Calculated properties

Formula; System; Method; Remark; Most stable defect charge state with the Fermi energy at the valence-band maximum of Si0.5Ge0.5 [e]; Most stable defect charge when the Fermi energy is at the bottom of the Si0.5Ge0.5 conduction band [e]
a Ge dangling bond (backed by two Si and one Ge) with B in place of the Ge near the interface of SiO2 on relaxed Si0.5Ge0.5(001); 0.9 Å into the Si0.5Ge0.5 from interface 1; HISS; "one site in one model; shallow levels aren't counted"; 0.00; -1